Simulation summary

crystal  space group  case  functional  average Poisson strain [%]
hexagonal FeTe  -  +1% uniaxial strain along [0001]  PBEsol  -0.321
AuNiO2  P63/mmc  -3% uniaxial strain along [1-100]  PBEsol  1.034
ordered Sn0.1Si0.4Ge0.5  R3m, #160  +0.8% uniaxial strain along [0001]  PBEsol  -0.164
rhombohedral CrCl3  -  -2.25% uniaxial strain along [11-20]  r2SCAN+rVV10  0.500
t-Te  -  -0.75% uniaxial strain along [11-20]  PBE+D3(BJ)  0.208
Pb2TiMnO6  P4/mmm, #123  -1.6% uniaxial strain along [110]  LDA  0.458
RuFe2Pt  P4/mmm  +0.8% uniaxial strain along [110]  PBEsol  -0.200
GeSSe  P3m1  +0.5% uniaxial strain along [1-100]  PBE+D3(BJ)  -0.145
high quartz (SiO2)  -  +1.5% uniaxial strain along [1-100]  PBEsol  -0.492
PtPdTe2Se2  P3m1, #156  +2% uniaxial strain along [11-20]  PBEsol  -0.727
ordered W0.75Mo0.25S0.75Se1.25  P3m1, #156  -2% uniaxial strain along [11-20]  PBE+D3(BJ)  0.330
ordered Al0.5Ga0.5N  P3m1, #156  -1% uniaxial strain along [1-100]  PBE  0.239
ordered Sn0.25Si0.75  P-4m2, #115  +1.5% uniaxial strain along [110]  PBE  -0.413
ZnSn3O4  I4mm, #107  +2% uniaxial strain along [001]  PBE+D3(BJ)  -0.102
CdInAlO4  R3m, #160  -1% uniaxial strain along [0001]  PBEsol  0.386
Fe5Co6Pt2Ni  P4mm, #99  -1.5% uniaxial strain along [110]  PBEsol  0.548